Computed values

We ran r2SCAN on the (100) face of orthorhombic Al3ZnTi2 (Cmmm) (t_film = 5.8 Å) and found that its specific surface energy is 1.96 J m⁻².
When the (010) face of monoclinic SnAg2Sc2S6 (C2/m) (t_film = 5.6 Å) is calculated with r²SCAN+rVV10, the specific surface energy is 1.16 J m⁻².
When the (0001) surface of La2Pt6Zn (P-3m1) (18.2 Å film) is calculated with HSE06 (remark: doubtful: it includes the strain energy of another functional's geometry), the specific surface energy is 0.77 J m⁻².
We ran r2SCAN on the (11-20) face of rhombohedral NiRhTi2Sb2 (R3m) (t_film = 4.2 Å) (remark: doubtful: it includes the strain energy of another functional's geometry) and found that its specific surface energy is 1.37 J m⁻².
When the (100) surface of Cu2SnS3 (Cmc21) (5.7 Å film) is calculated with PBEsol+U (remark: doubtful: it includes the strain energy of another functional's geometry), the specific surface energy is 0.29 J m⁻².
When the (100) face of orthorhombic GaBa4O (Pmn21) (t_film = 10.6 Å) is calculated with r2SCAN, the specific surface energy is 0.28 J m⁻².
We ran PBEsol on the (010) face of orthorhombic Y2CaTe3 (Immm) (t_film = 9.2 Å) and found that its specific surface energy is 0.43 J m⁻².
When the (100) surface of Zn2In3 (P4/mbm) (10.8 Å film) is calculated with PET-OMat-S (machine-learned potential), the specific surface energy is 0.37 J m⁻².
When the (101) surface of Zr5Ti4Ir4 (I4/m) (4.0 Å film) is calculated with MS1 (remark: doubtful: it includes the strain energy of another functional's geometry), the specific surface energy is 2.01 J m⁻².
When the (001) face of monoclinic ZnTi8Sb2 (C2/m) (t_film = 6.4 Å) is calculated with HSE06 (remark: doubtful: it includes the strain energy of another functional's geometry), the specific surface energy is 1.65 J m⁻².
We ran HSE06 on the (001) face of monoclinic Sn2Au2Pd (C2/c) (t_film = 6.6 Å) (remark: doubtful: it includes the strain energy of another functional's geometry) and found that its specific surface energy is 0.68 J m⁻².
We ran PBEsol+D3(BJ) on the (010) face of monoclinic Cd2BaK2Te4 (C2/m) (t_film = 9.2 Å) (remark: doubtful: it includes the strain energy of another functional's geometry) and found that its specific surface energy is 0.66 J m⁻².
When the (100) face of tetragonal InPt2Y2 (P4/mbm) (t_film = 7.7 Å) is calculated with r²SCAN+SOC, the specific surface energy is 1.50 J m⁻².
We ran r2SCAN on the (010) face of monoclinic BiSn5Se6 (C2/m) (t_film = 6.2 Å) and found that its specific surface energy is 0.41 J m⁻².
We ran HSE06 on the (10-10) face of hexagonal Au3Rh2Y3 (P-62m) (t_film = 18.5 Å) (remark: doubtful: it includes the strain energy of another functional's geometry) and found that its specific surface energy is 1.47 J m⁻².
When the (110) face of tetragonal Zn2AuY3 (P4/mmm) (t_film = 10.0 Å) is calculated with WC (remark: doubtful: it includes the strain energy of another functional's geometry), the specific surface energy is 1.38 J m⁻².
We ran HISS on the (11-20) face of trigonal ZnHgBe2Te4 (P3m1) (t_film = 10.4 Å) (remark: doubtful: it includes the strain energy of another functional's geometry) and found that its specific surface energy is 0.15 J m⁻².
When the (100) face of tetragonal WHf2Si2 (P4/mbm) (t_film = 6.6 Å) is calculated with r2SCAN, the specific surface energy is 2.77 J m⁻².
We ran HSE06 on the (100) face of tetragonal GaCo3 (I4/mmm) (t_film = 5.4 Å) (remark: doubtful: it includes the strain energy of another functional's geometry) and found that its specific surface energy is 1.50 J m⁻².
When the (110) face of tetragonal LaCaS2 (P4/mmm) (t_film = 8.6 Å) is calculated with r2SCAN, the specific surface energy is 0.59 J m⁻².
When the (11-20) face of rhombohedral CoRh2Ru (R-3m) (t_film = 7.9 Å) is calculated with MACE-MPA-0 (machine-learned potential), the specific surface energy is 2.42 J m⁻².
We ran r²SCAN+D3(BJ)-ATM on the (010) surface of In3Se2S2 (C2/m) (5.8 Å film) and found that its specific surface energy is 0.61 J m⁻².
When the (10-10) face of hexagonal IrLi2Si3 (P63/mmc) (t_film = 8.6 Å) is calculated with r²SCAN+SOC (remark: doubtful: it includes the strain energy of another functional's geometry), the specific surface energy is 1.03 J m⁻².
When the (001) surface of ZrS2 (Fd-3m) (7.7 Å film) is calculated with HSE06, the specific surface energy is 0.52 J m⁻².